Simulation summary

We ran r2SCAN+rVV10//rev-vdW-DF2 on the reaction cyclo[CH2CH2CHCHCH]* → CpH* + H* on Ir(100) (remark: the same calculation in rev-vdW-DF2 missed its lab check) and found that its barrier height from the adsorbed reactant to the transition state is 0.10 eV. We ran RPBE//rev-vdW-DF2 on the reaction H₂* → 2 H* on Ru(0001) precovered with 2.5 MeCp per nm² (supercell area of 1.59 nm²) (remark: an adsorbed state may be short-lived) and found that its barrier height from the adsorbed reactant to the transition state is 0.00 eV. We ran r2SCAN+rVV10//rev-vdW-DF2 on the reaction CH3OH* → CH3O* + H* on Mo(110) precovered with 7.1 CO per nm² (1.12 nm² cell) (remark: the same calculation in rev-vdW-DF2 missed its lab check on clean surfaces' barriers; the barrier may be too high, as the path starts above the reactants' lowest state) and found that its barrier height from the adsorbed reactant to the transition state is 0.56 eV, its reverse reaction barrier with respect to separately adsorbed products is 1.78 eV and its coverage-induced shift of the transition-state energy from its clean-surface value, both relative to the gas phase is 0.00 eV. When the reaction Al(CH3)* → Al* + CH3* on Al-terminated D023-ZrAl3(110) is calculated with optB88-vdW//rev-vdW-DF2 (remark: the same calculation in rev-vdW-DF2 missed its lab check), the barrier height from the adsorbed reactant to the transition state is 0.82 eV. We ran RPBE//rev-vdW-DF2 on the reaction Rh(cod)(Cp)* → Rh(cyclo[CCHCHCHCH])(cod)* + H* on Rh(211) precovered with 7.9 O per nm² (1.78 nm² cell, cod: 1,5-cyclooctadiene) (remark: the surface itself rearranges; the layer rearranges into a higher form than its reference, and a lower one may exist; an adsorbate's ring lies on the surface, and has nearly left its metal; the reactant is unbound in this method, so this means little) and found that its barrier height from the adsorbed reactant to the transition state is 0.74 eV. When the reaction Si₂Cl₆* → SiCl₂SiCl₃* + Cl* on Si-terminated Mo₃Si(110) precovered with 3.0 CO per nm² (supercell area of 1.35 nm²) is calculated with r2SCAN+rVV10//rev-vdW-DF2 (remark: the same calculation in rev-vdW-DF2 missed its lab check on clean surfaces' barriers; DFT didn't follow the whole path), the barrier height from the adsorbed reactant to the transition state is 0.10 eV. We ran RPBE//rev-vdW-DF2 on the elementary step *SiFI → *SiI + *F on tetragonal-phase MoSi₂(110) with mixed Mo/Si termination (remark: only an estimate, as no saddle converged) and found that its barrier height from the adsorbed reactant to the transition state is 1.19 eV. When the reaction AlH3(N(CH3)3)* → AlH2(N(CH3)3)* + H* on Al/Rh-terminated RhAl(110) precovered with 11.9 F per nm² (supercell area of 1.01 nm²) is calculated with r2SCAN+rVV10//rev-vdW-DF2 (remark: the same calculation in rev-vdW-DF2 missed its lab check on clean surfaces' barriers; the surface itself rearranges; the layer rearranges into a lower form than its reference; an adsorbed state may be short-lived; it may split as it lands; the layer has a lower arrangement that the search missed; the saddle has no imaginary mode on a rigid slab; counts from the reactant's rearranged layer; may include a further rebuilding of the surface; the saddle is mainly another motion than the bond's breaking), the barrier height from the adsorbed reactant to the transition state is 0.23 eV.